Within r2SCAN+rVV10, the Al3 Au1 Hf2 (12-32) surface [R-3m] is found to have a work function of 4.14 eV. Within r²SCAN, the Ga4 Ni1 Tb1 (010) surface [Cmcm] (non-spin-polarized) is found to have a work function of 4.30 eV. Within r²SCAN, the Nb3 Ni1 (211) surface [Pm-3n] (non-spin-polarized) is found to have a work function of 3.89 eV. the C3 Hf2 Ta2 (10-17) surface [R-3m] was studied in r²SCAN, where its work function equals 4.04 eV. Within r²SCAN, the Pb2 Pt1 (331) surface [Fm-3m] is found to have a work function of 4.01 eV. Within r²SCAN, the (110) surface of Fe7InN2 [Fm-3m] is found to have a work function of 4.26 eV. Within r²SCAN, the B3 Mo1 (20-25) surface [R-3m] is found to have a work function of 4.88 eV. The (012) surface of TiCu3 [Pmmn] was studied in r²SCAN, where its work function equals 4.68 eV.